compound, symmetry, system, method, remark, result
W, Im-3m, "tin impurity atom on the (110) facet, unreconstructed vicinal (5 4 -1) surface, steps along [1-11], terrace width 11.6 Å, one Sn per 8.2 Å of step length, relative to Sn substituting for a surface-layer W atom at the terrace center", r2SCAN+rVV10 on rescaled PBEsol geometries, not checked against measurements, "relative energy of the solute on a step-edge W lattice site -0.50 eV; site energy of the solute adsorbed at the step, with a bulk reservoir for the extra tungsten atom -0.46 eV; energy of the terrace adatom site, with the extra W atom at its bulk chemical potential 0.30 eV"
BAs, F-43m, "As on B's site at the coherent twin boundary on (111), a rotation twin, charge 0, relative to its site in the bulk", PBEsol on rescaled r2SCAN geometries (VASP), not checked against measurements, "segregation energy E_seg (negative if favourable) in locally hexagonal stacking, 1.1 Å from the fault centre on the anion-face side 0.051 eV; site energy ΔE in a cubic stacking environment, 1.7 Å from the centre of the planar defect towards the cation-terminated face -0.242 eV"